Simulation summary

With LDA, we obtain for K2Na2H4SeS3 (#8) (+4.5% [100]/[010] shear strain) an electron effective mass of 0.32 mₑ.